Calculated properties

Formula	Space group	System	Functional	Remark	Result
cubic BAs	-	Ti_B, charge -1, 2 unpaired electrons, Ti relaxed off the site, like an interstitial beside a vacancy, no free-carrier scattering, 1e20 defects/cm³	HSE06 (partly with r²SCAN force constants) + T-matrix and Boltzmann transport	the same calculation in r2SCAN missed its lab check on dopants that give free carriers; leaves out scattering by the defect's spin or reorientation; from a small supercell, whose images affect the defect strongly	mean phonon-defect scattering rate τ⁻¹ at a frequency of 1.5 THz 0.99 ns⁻¹; mean phonon-defect scattering rate τ⁻¹ at a frequency of 2 THz 4.2 ns⁻¹; mean phonon-defect scattering rate τ⁻¹ at a frequency of 3 THz 120 ns⁻¹; mean phonon-defect scattering rate τ⁻¹ at a frequency of 4 THz 120 ns⁻¹; mean phonon-defect scattering rate τ⁻¹ at a frequency of 6 THz 160 ns⁻¹; mean phonon-defect scattering rate τ⁻¹ at a frequency of 8 THz 130 ns⁻¹
initially bare Si-Co-Si-trilayer-terminated CoSi₂(111) after adsorption of 8.2 O per nm²	-	1.10 nm² cell	r²SCAN+rVV10	a rebuilt layer, which a real surface needn't reach	no. of broken back bonds (whole cell) 15
HfC	Fm-3m	B migration by the interstitial mechanism	RPBE on rescaled r²SCAN geometries	not checked against measurements	classical energy barrier to three-dimensional migration (no ZPE) 0.62 eV; migration energy Em for three-dimensional diffusion including r2SCAN ZPE 0.62 eV
H₃PO₄-aided aqueous reaction of water with the SiO₂ model cluster Si(OSiH₃)(OH)₂-OH that breaks the Si–O bond	-	3 further explicit waters, etchant at 1 mol/L, associative path	r²SCAN-D4/SMD//B3LYP-D4	this method missed its lab check; in ωB97M-V/SMD it lies below a neighboring minimum, so is no barrier from that side	ΔG at 25 °C from the separated reactants to the first transition state (Si–O bond formation with hydrogen transfer) 59.2 kJ mol⁻¹; Gibbs free energy ΔG at 25 °C of the second transition state, involving cleavage of the Si–O bond and 2 hydrogen transfers, referenced to infinitely separated reactants 66.5 kJ mol⁻¹
α-cristobalite SiO₂(101) surface with 4.9 single silanol groups per nm²	-	band of the Si-O stretch of OH bonded to Si (mixed with the motion of the slab's own bonds; bend of OH bonded to Si; the 2nd highest in wavenumber of 3 such; 2 modes per cell) at the reacting site after the step O-H* + Si(nPr)(OMe)3 → O-Si(OMe)3* + C3H8, 1.6 nm² cell	rev-vdW-DF2	not checked against measurements; the product may have lower forms	infrared intensity per cell for polarization perpendicular to the surface 140 km/mol
a-InGaZnO (In:Ga:Zn = 2:1:2)	-	O atom (bonded to 3 In and 1 Zn; 2.77 Å from the defect) at interstitial H (charge -1; as H on metal; nearest metals Zn at 1.7 Å, Ga at 2.0 Å, Zn at 2.0 Å, Ga at 3.1 Å and Zn at 3.2 Å)	r²SCAN	not checked against measurements; a learned potential made the glass; usually not the lowest form at this charge; without the cell's charged background, about 0.2 eV higher per unit of positive charge; with the core hole its sign may differ	initial-state O 1s core-level binding energy shift relative to the O average in the defect-free film 0.18 eV; initial-state oxygen 1s core-electron binding energy minus that of the same atom without the defect 0.03 eV
rutile SnO₂	-	Ni_Sn, charge -1, spin 3/2, about D2h symmetry, nucleus: O with 1 Ni at 2.01 Å and 2 Sn at 2.05 Å, 2.01 Å from the atom with the most spin, mean of 2 alike	DD-PBE0 on HSE06 geometries	the ground state is unsure	Fermi contact hyperfine coupling a_iso of ¹⁷O -24.7 MHz; anisotropic ¹⁷O hyperfine coupling constant b (A∥ = a + 2b) -4.18 MHz; ¹⁷O nuclear quadrupole coupling e²Qq/h 6.09 MHz; net unpaired spin inside the atomic Voronoi polyhedron 0.132 electrons
zinc blende Si₀.₅Ge₀.₅	-	Au_Si, an ordered alloy, charge 0, spin 1/2, about Cs symmetry, nucleus: Ge with 3 Si at 2.38 to 2.41 Å and 1 Au at 2.51 Å, with the most spin, mean of 2 alike	PBEsol on HSE06 geometries	not the lowest state that a search found; the ground state is unsure; sensitive to the k-mesh	net unpaired spin inside the atomic Voronoi polyhedron 0.126 electrons